First-principles data

[DFT (PBE)] As1 Ga3 P1 Sb1 (P3m1), Cd at the Ga position (next to 1 As and 3 P), on 1 of 12 sublattice sites: substitutional energy = 0.48 eV